BeZnTe$_2$ (010) surface (No. 33), 8.2 Å thick / HSE12 / theoretical bandgap 3.4 eV
Ti$_4$CoIr$_3$ (No. 65) / HSE12 / theoretical bandgap 0.0 eV